TaMo2CN2 (P-6m2); r²SCAN; formation enthalpy -0.70 eV atom⁻¹